DFT results

1. ZrTi3N [Pm-3m]: r2SCAN shear elastic modulus 69 GPa, modulus of elasticity 181 GPa
2. Fe4Al3 [I4/mmm, tetragonal]: r2SCAN shear elastic modulus 74 GPa, modulus of elasticity 190 GPa
3. Ti3ReRh2 [P4/mmm, tetragonal]: r2SCAN shear elastic modulus 83 GPa, modulus of elasticity 220 GPa
4. Pd5Cd2Tl [I4/mmm, tetragonal]: r2SCAN shear elastic modulus 42 GPa, modulus of elasticity 115 GPa
5. NbIr [P4/mmm]: r2SCAN+rVV10 shear elastic modulus 114 GPa, modulus of elasticity 301 GPa; vs experiment: Young's modulus = 268 GPa (L1_0)
6. LiSrYS3 [C2/m]: r2SCAN shear elastic modulus 37 GPa, modulus of elasticity 92 GPa
7. CaHf15Ti16Al16 [P-3m1, trigonal]: r2SCAN shear elastic modulus 75 GPa, modulus of elasticity 183 GPa
8. Ba4Ge2Te5Se3 [P1]: r2SCAN+rVV10 shear elastic modulus 14 GPa, modulus of elasticity 35 GPa